First-principles data

AsCu2LaSi (I4mm, No. 107)
functional: DFT (PBEsol)
theoretical band gap: 0.0 eV